DFT results

PET-OMAD-S (machine-learned potential) predicts that a neutral Se vacancy (VSe) (next to 3 Cu and 1 In) in Cu2InSe2S (space group Cc) (36-atom host supercell, chemical potentials taken from the elemental phases) has a formation enthalpy of 1.59 eV.